Calculated properties

| formula | space group | system | theory | result |
|---|---|---|---|---|
| TiWNi4 | F-43m | - | SCAN | density of states within about 0.2 eV of the Fermi level 0.782 states/eV per atom; spin polarisation near the Fermi level 28.31 %; largest spin moment on one atom 0.822 μB |
| ordered Ba₀.₅Sr₀.₅In₂P₂ | #164 | - | PBE | formation energy -0.60 eV/atom |
| HfSe₂ | - | 2D slab | r2SCAN+SOC | ionization energy 6.61 eV |
| NaH₄BO₄ | #14 | at 1 GPa | PBE+D3(BJ) | hole mass (harmonic mean over directions) 6.668 m_e |